Simulation summary

We ran DFT-LDA on polar orthorhombic (Pca21) HfO2 ((001) film at -3% biaxial strain, uniform polarization reversal through the tetragonal structure) (remark: the same calculation in r2SCAN+rVV10 missed its lab check; real films switch at far lower fields) and found that its intrinsic coercive field from the path's steepest slope (forward) is 20.8 MV/cm and its intrinsic coercive field from the path's steepest slope (backward) is 20.6 MV/cm.
We ran DFT-LDA on wurtzite AlN with Y on 8.33% of the cation sites (stress-free, one quasi-random Al44Y4N48 cell) and found that its static permittivity perpendicular to c (at fixed strain) is 8.77 and its static permittivity along c (at fixed strain) is 10.69.